DFT results

Formula & Case & Method & Remark & Result \\
\hline
N-incorporated SiO2 on 4H-SiC(11-20) & Si atom (bonded to 1 H at 1.83 Å and 4 C at 1.89 to 1.94 Å; bonded to the added H; 3.8 Å into the 4H-SiC from the interface) at interstitial H (charge -1; 3.7 Å into the 4H-SiC from the interface) in a stack & r²SCAN ΔSCF on HSE06 geometries & atoms' shifts narrowly missed their lab check; one small model of the interface; the frozen core made Si's shifts 12% too large in test molecules & Si 2p binding energy shift with respect to the same atom without the defect -0.59 eV \\
SiO2 on (111) silicon & Si atom (bonded to 4 Si at 2.31 to 2.35 Å; 4.0 Å from the defect's centre; 4.2 Å into the Si from the interface) at a Si vacancy (charge -1; spin moment 1 μB; 0.9 Å into the Si from the interface) in a stack & r²SCAN ΔSCF on HSE06 geometries & atoms' shifts narrowly missed their lab check; one small model of the interface; the mean of any spin-split line; the carrier is trapped on other atoms nearby; the frozen core made Si's shifts 12% too large in test molecules; not converged with the cell's size & Si 2p XPS chemical shift from the mean binding energy inside the defect-free silicon -0.55 eV \\